DFT results

monoclinic CuFe3NiPt [Pm] by vdW-DF2 -> magnetic moment 1.47 μ_B/atom
MgNbFe2 [Fm-3m] by r²SCAN -> magnetic moment 1.11 μ_B/atom
hexagonal BaCo3Ni2 [P6/mmm] by r²SCAN -> magnetic moment 1.04 μ_B/atom
cubic CaFeO6SnSr [F-43m] by LDA+U -> magnetic moment 0.40 μ_B/atom
tetragonal Ge2Ir2U [I4/mmm], (001)-plane biaxial strain: +3% by DFT-LDA (remark: not the ground state) -> magnetic moment 0.44 μ_B/atom
BaRuO4 [I41/amd] by HSE -> magnetic moment 0.00 μ_B/atom
hexagonal BaCo2Si [P63/mmc], (0001)-plane biaxial strain: -3.6% by rMS-RPBEl -> magnetic moment 0.55 μ_B/atom
Mn2O3 [R-3], -3% biaxial strain in the (0001) plane by r²SCAN -> magnetic moment 1.60 μ_B/atom
cubic BiO6Pb2Ru [Fm-3m], using the Ba2RuBiO6 cell parameters by r²SCAN -> magnetic moment 0.30 μ_B/atom
cubic Al3Fe5 [Im-3m], (001)-plane biaxial strain: +1% by r²SCAN -> magnetic moment 1.45 μ_B/atom
VMo2TaSe8 [P3m1], -1.5% uniaxial strain along [11-20] by r2SCAN+rVV10 -> magnetic moment 0.14 μ_B/atom
cubic Br6Rb2U [Fm-3m], (001)-plane biaxial strain: +4.5% by GGA-PBEsol -> magnetic moment 0.22 μ_B/atom
BiFeO3 [P4mm] by rev-vdW-DF2 -> magnetic moment 0.00 μ_B/atom [experiment: BiFeO3 (perovskite): saturation moment per atom 0.01 μB (in a saturating field, 5 K, weak ferromagnetism of canted antiferromagnet, epitaxial film, SQUID magnetometry)]
ScMnAsO [P4/nmm], spins up-up-down-down by DFT-LDA -> magnetic moment 0.00 μ_B/atom
hexagonal Co7Mo [P-6m2] by r²SCAN (remark: doubtful) -> magnetic moment 1.21 μ_B/atom
orthorhombic Ni5Pt7 [Pmm2], +2% biaxial (010) strain at constant perpendicular cell length by HSE12 -> magnetic moment 0.64 μ_B/atom